[HSE06, on the structure from r²SCAN, of the electrons alone, at long wavelengths] Ba5V3O13 (P63/m, #176): birefringence = 0.026, refractive index = 1.779
[r²SCANh, of the electrons alone, at long wavelengths] Ca3ZnO4 (P4/mmm): birefringence = 0.010, refractive index = 1.930